Computed values

Rh(CH₃)(CO)₂(a) → Rh(CO)₂(a) + CH₃(a) on the rhodium (111) surface | rev-vdW-DF2 | Rh–C distance in the transition state, breaking bond 2.44 Å | modulus of the imaginary harmonic frequency of the transition structure on a rigid slab 58 cm-1 | q_Bader(ads) at the TS -0.49 e | ZPE correction to E_a,fwd -0.06 eV
scission of surface-bound Rh(C₂H₅)F into surface-bound RhF and C₂H₅ on the Al/Rh termination of RhAl(110) | rev-vdW-DF2 (remark: further bonds break past the saddle) | Rh–C distance in the transition state, breaking bond 3.43 Å | modulus of the imaginary harmonic frequency of the transition structure on a rigid slab 12 cm-1 | q_Bader(ads) at the TS -1.65 e | ZPE correction to E_a,fwd 0.00 eV
Rh(C₂H₄)₂(ads) → Rh(C₂H₄)(ads) + C₂H₄(ads) on RhSi(011) with Si termination, MnP structure type, axes b < a < c | rev-vdW-DF2 | Rh–C distance in the transition state, breaking bond 3.25 Å | modulus of the imaginary harmonic frequency of the transition structure on a rigid slab 79 cm-1 | q_Bader(ads) at the TS -0.76 e | ZPE correction to E_a,fwd -0.08 eV